Calculated properties

| Formula | Space group | System | Method | Remark | Result |
|---|---|---|---|---|---|
| trigonal HfNb2C2Si | P3m1, #156 | - | LDA+SOC | - | density of electronic states g(E) within roughly 0.2 eV on either side of the Fermi level 0.448 states/eV per atom |
| PdNi3Si2 | P-3m1 | at 6 GPa | PBEsol | - | density of electronic states g(E) within roughly 0.2 eV on either side of the Fermi level 0.537 states/eV per atom |
| monoclinic Ta2Nb3As5 | C2/m, #12 | at 6 GPa | WC | - | density of electronic states g(E) within roughly 0.2 eV on either side of the Fermi level 0.576 states/eV per atom |
| HgBr | P63mc | - | LDA | doubtful | density of electronic states g(E) within roughly 0.2 eV on either side of the Fermi level 0.413 states/eV per atom; Fermi velocity averaged over the Fermi surface 3.970 10⁵ m/s |
| tetragonal Hf2MnNi | P4/mmm, #123 | on the lattice of Hf2RuNi | PBEsol | - | density of electronic states g(E) within roughly 0.2 eV on either side of the Fermi level 0.751 states/eV per atom; Fermi velocity averaged over the Fermi surface 3.511 10⁵ m/s |
| CrTiZrN3 | Imm2 | -2% biaxial strain in the (001) plane | PBE | - | density of electronic states g(E) within roughly 0.2 eV on either side of the Fermi level 0.356 states/eV per atom; spin polarization near the Fermi level -11.43 %; largest atomic spin magnetic moment 2.028 Bohr magnetons; E_strain 12.73 meV per atom; mean biaxial stress (tension positive) -10.11 GPa |
| orthorhombic PtNiGe2 | Pmc21, #26 | -2.4% biaxial strain in the (001) plane | AM05+SOC | - | density of electronic states g(E) within roughly 0.2 eV on either side of the Fermi level 0.286 states/eV per atom |
| Pb2ZrNbO6 | P4/mmm | +2% uniaxial strain along [001] | PBE | - | density of electronic states g(E) within roughly 0.2 eV on either side of the Fermi level 0.356 states/eV per atom; E_strain 3.979 meV per atom; uniaxial stress σ (positive in tension) 4.547 GPa |
| rhombohedral Hf4TiN5 | R-3m, #166 | - | PBEsol | - | density of electronic states g(E) within roughly 0.2 eV on either side of the Fermi level 0.324 states/eV per atom |
| CaCu5-type LaNi5 | - | at 8 GPa | vdW-DF | - | density of electronic states g(E) within roughly 0.2 eV on either side of the Fermi level 1.186 states/eV per atom |
| WSi2 | Fm-3m | - | PBE | - | density of electronic states g(E) within roughly 0.2 eV on either side of the Fermi level 0.831 states/eV per atom; energy per atom referenced to the MoSi2-type structure 859.7 meV per atom |
| hexagonal WN | P63mc, #186 | - | PBE | - | density of electronic states g(E) within roughly 0.2 eV on either side of the Fermi level 0.688 states/eV per atom; Fermi velocity averaged over the Fermi surface 3.956 10⁵ m/s |
| SrGa2In2 | Imm2 | -2.4% biaxial strain in the (010) plane, other dimensions held | PBEsol | - | density of electronic states g(E) within roughly 0.2 eV on either side of the Fermi level 0.297 states/eV per atom |
| B20 NiSi | P213 | -1.2% uniaxial strain along [001] | PBEsol | - | density of electronic states g(E) within roughly 0.2 eV on either side of the Fermi level 0.324 states/eV per atom; E_strain 0.676 meV per atom; uniaxial stress σ (positive in tension) -1.250 GPa |
| NiAs-type PtBi | - | - | LAK | - | density of electronic states g(E) within roughly 0.2 eV on either side of the Fermi level 0.431 states/eV per atom; Fermi velocity averaged over the Fermi surface 9.742 10⁵ m/s |
| CaZrPd4P4 | C2/m | +1% biaxial strain in the (100) plane | r2SCAN | - | density of electronic states g(E) within roughly 0.2 eV on either side of the Fermi level 0.308 states/eV per atom; E_strain 1.451 meV per atom; mean biaxial stress (tension positive) 1.525 GPa |
| rocksalt CdTe | - | - | PBEsol | - | density of electronic states g(E) within roughly 0.2 eV on either side of the Fermi level 0.442 states/eV per atom; Fermi velocity averaged over the Fermi surface 6.037 10⁵ m/s |
| tetragonal AsCoO3 | P4mm, #99 | at 5 GPa | PBEsol | - | density of electronic states g(E) within roughly 0.2 eV on either side of the Fermi level 0.435 states/eV per atom |
| orthorhombic TaVN2 | Pmm2, #25 | - | WC | - | density of electronic states g(E) within roughly 0.2 eV on either side of the Fermi level 0.099 states/eV per atom |
| cubic W3Al | Pm-3n, #223 | - | PBEsol | - | density of electronic states g(E) within roughly 0.2 eV on either side of the Fermi level 0.411 states/eV per atom; G_H 151.2 GPa; Young's modulus (Voigt–Reuss–Hill average) 381.7 GPa; second-order elastic constant C11 538.2 GPa; second-order elastic constant C44 124.0 GPa; Poisson's ratio (Hill) 0.263 |
| monoclinic HfVNb2N4 | P2/m, #10 | +0.8% biaxial strain in the (100) plane | r2SCAN | - | density of electronic states g(E) within roughly 0.2 eV on either side of the Fermi level 0.580 states/eV per atom; E_strain 1.724 meV per atom; mean biaxial stress (tension positive) 3.536 GPa |
| CSi3 | R3m | +1.2% biaxial strain in the (0001) plane | r2SCAN | - | density of electronic states g(E) within roughly 0.2 eV on either side of the Fermi level 0.152 states/eV per atom; Fermi velocity averaged over the Fermi surface 5.835 10⁵ m/s |
| C54 TiSi2 | Fddd | +2% biaxial strain in the (001) plane, other dimensions held | PBEsol | - | density of electronic states g(E) within roughly 0.2 eV on either side of the Fermi level 0.375 states/eV per atom |
| trigonal SbVS4 | P3m1, #156 | -1% biaxial strain in the (0001) plane | vdW-DF-cx | - | density of electronic states g(E) within roughly 0.2 eV on either side of the Fermi level 0.467 states/eV per atom; spin polarization near the Fermi level 41.64 %; largest atomic spin magnetic moment 1.189 Bohr magnetons |